[GGA-PBEsol] TiHfGe2Si2 in F222: density of electronic states g(E) within roughly 0.2 eV on either side of the Fermi level = 0.349 states/eV per atom
[r²SCAN] Nb2WMo2 in R-3m, (0001) surface, 9.2 Å film: density of electronic states g(E) within roughly 0.2 eV on either side of the Fermi level = 0.857 states/eV per atom
[WC] body-centered tetragonal In, (001) face, 6.7 Å thin film (remark: doubtful): density of electronic states g(E) within roughly 0.2 eV on either side of the Fermi level = 0.431 states/eV per atom
[GGA-PBEsol] Ni2LaP2 in I4/mmm: density of electronic states g(E) within roughly 0.2 eV on either side of the Fermi level = 0.369 states/eV per atom